DFT results

Calculations on orthorhombic CaGaSi in Imma, #74 with SG4 yield an average volume per atom of 18.7 Å³ per atom.

With PBEsol, we obtain for monoclinic Th4Si3GeSe4 in C2/m, #12 an average volume per atom of 22.9 Å³ per atom.

With PET-OMat-S (machine-learned potential), we obtain for orthorhombic BaCaMo4O8 in Amm2, #38 (remark: doubtful: it relaxed to a cell whose proportions differ from the given one's by over 8%) an average volume per atom of 13.5 Å³ per atom.

Calculations on monoclinic Sr2ScNbO6 in C2/m, #12 with r2SCAN yield an average volume per atom of 13.1 Å³ per atom.

Calculations on tetragonal Pt2Rh in I4/mmm, #139 with r2SCAN+rVV10 yield an average volume per atom of 14.7 Å³ per atom.

With r2SCAN, we obtain for orthorhombic AlGaNAs in Pmc21, #26 an average volume per atom of 15.9 Å³ per atom.

With MACE-MPA-0 (machine-learned potential), we obtain for rhombohedral In2Al2PSb3 in R3m, #160 an average volume per atom of 30.3 Å³ per atom.

With r2SCAN, we obtain for monoclinic K2ThCu2S4 in C2/m, #12 (under 3 GPa pressure) an average volume per atom of 21.8 Å³ per atom.